Calculated properties

PET-OMat-S (machine-learned potential) run on Cu6 Sc1 Si2 (P4/mmm), Hf(Sc), 1 of 4 replaced finished: ΔE_sub = 0.31 eV
TM run on Cu2 Gd1 Si2 (I4/mmm), (100) slab, 4.0 Å thick film finished: net magnetic moment μ = 1.42 μ_B/atom
DFT (r2SCAN) run on scheelite-type ScVO₄ (I4₁/a), Te(Sc), 1 of 10 replaced finished: net spin magnetic moment per cell = 1 Bohr magnetons, largest local spin magnetic moment μ_spin = 0.161 Bohr magnetons
PET-OMat-S+D3(BJ) (machine-learned potential) run on Ag2 Ba1 Sb2 Se6 Sr1 (Pm) finished: isotropic shear modulus μ (Hill approximation) = 16.70 GPa, Hill-averaged Young's modulus = 44.00 GPa, maximum zone-centre vibrational frequency of the computational cell = 174.8 cm^-1, E_mix (ref. BaAgSbSe₃ and SrAgSbSe₃, both P21/m) = 4.005 meV/atom, Poisson's ratio (Voigt–Reuss–Hill average) = 0.317, polycrystalline longitudinal elastic wave velocity v_l = 3.199 km s⁻¹
DFT (r2SCAN) run on Co1 Pd1 Si1 (P4/nmm), (100) slab, 14.0 Å thick film finished: specific surface energy = 1.94 J/m2
SevenNet-l3i5 (machine-learned potential) run on Cd3 Hg4 S8 Zn1 (Pm), Ag(Cd) (site 3 of 3), 1 of 6 replaced finished: ΔE_sub = 1.35 eV
DFT (r2SCAN) run on Ge3Se4 (C2/m), (010) surface, 3.7 Å film finished: work function φ = 4.96 eV
HSEsol run on Fe4 Ni1 Pt1, (110)-oriented slab, ≈8-Å-thick layer with the outermost Fe substituted by Cu, indices in the ordered crystal's lattice basis finished: calculated band gap = 0.00 eV
SOGGA11 run on Ga4Al2P3As3 (Pm), neutral Al-on-As antisite (site 1 of 3), 24-atom cell, from the pure elements (remark: doubtful: it includes the strain energy of another functional's geometry) finished: formation energy E_f = 2.82 eV
hybrid DFT (HSE06) run on ZnTe (Pmmn), (010) surface, 13.2 Å film finished: calculated band gap = 2.37 eV; vs experiment: bulk ZnTe (F-43m): band gap 2.2 eV (approximate)
DFT (r2SCAN) run on Fe1 Ge1 Ta1 (P6̄2m), (101̄0) slab, 10.7 Å thick film (remark: doubtful) finished: specific surface energy = 1.90 J/m2
DFT (r2SCAN) run on V3B2 (P4/mbm), Sn substituting for V (12-fold site), 1 in 18 finished: ΔE_sub = 2.71 eV
r2SCAN+SOC run on Hf3PdNiAuAl3 (P3), neutral Pd-on-Hf antisite, 27-atom cell, from the pure elements (remark: doubtful: it includes the strain energy of another functional's geometry) finished: formation energy E_f = 1.10 eV
hybrid DFT (HSE06) run on K1 Nb3 O8 (P2₁/m) finished: calculated largest gap near E_F = 4.124 eV, calculated energy gap between occupied and unoccupied states = 4.124 eV; vs experiment: K1 Nb3 O8 (Cmcm): optical gap 3.06 eV (solid-state synthesis, photocatalyst powder)
rVV10 run on In1 Pt2 Pu2 (P4/mbm), Cd(In), 1 of 6 replaced (remark: not the ground state) finished: mean density of states in a window of roughly ±0.4 eV centred on E_F = 2.432 states/eV per atom, spin polarization near E_F = 76.81 %, net spin magnetic moment per cell = 63.76 Bohr magnetons, largest local spin magnetic moment μ_spin = 4.845 Bohr magnetons
MACE-MPA-0 (machine-learned potential) run on Ti3FeRh2 (P4/mmm) (remark: without LO-TO splitting) finished: ω_max(Γ) = 286 cm^-1
r2SCAN+rVV10 run on wolframite-type ScTaO₄, Ir(Ta), doped with 12.5% iridium finished: net spin magnetic moment per cell = 2 Bohr magnetons, largest local spin magnetic moment μ_spin = 0.928 Bohr magnetons
sX-LDA run on Al1 Ga3 N6 Sc2 (Cmmm), (010) slab, 19.2 Å thick film finished: electron affinity (EA) = 3.17 eV
PBEsol+D3(BJ) run on Cs2 Pb1 S4 Zn2 (C2/m), (010) slab, 4.0 Å thick film finished: IP = 4.31 eV
DFT (r2SCAN) run on Co4MnAlGa2 (P4/mmm) finished: cell volume per atom = 11.5 Å³/atom
TM run on Cu1 In4 Mg1 (I4/mcm) finished: mean density of states in a window of roughly ±0.4 eV centred on E_F = 0.304 states/eV per atom
DFT-PBEsol run on H6 Ru1 Sr2 (Fm3̄m) finished: B_0 = 52 GPa
DFT-PBEsol run on Au1 Pt1 W1 (P4/nmm), (100) slab, 4.2 Å thick film finished: specific surface energy = 2.43 J/m2
DFT-PBEsol run on Y2Ru3CoSi4 (P-4m2), Ir substituting for Co, 1 in 4 finished: mean density of states in a window of roughly ±0.4 eV centred on E_F = 0.489 states/eV per atom